Simulation summary

compound; case; method; remark; harmonic wavenumber [cm-1]
(101) surface of α-cristobalite SiO2 with 4.9 Q³ silanols/nm²; "band of the Hf-N stretch of NH2 bonded to Hf (mixed with the rock of NH2 bonded to Hf; one mode per cell) at the reacting site after the step O-HfI3* + NH3 → O-HfI2(NH2)* + HI (earlier: HfI4 binds at O-H and loses I as HI), cell covering 1.6 square nanometres"; GGA-PBEsol; "such values missed their lab check in r2SCAN+rVV10; another conformer than in r2SCAN+rVV10; the product may have lower forms"; 588
bare Ir(111); band of the Si-H stretch of SiH bonded to Cl and two Ir (one mode per cell) at the reacting site before the step SiH2Cl* → SiH2* + Cl* (earlier: SiH2Cl2 dissociates at its bond to Cl), 1.0 nm² cell; rev-vdW-DF2; "such values missed their lab check in r2SCAN+rVV10; one H had left the Si atom beforehand, which the equation doesn't show"; 2152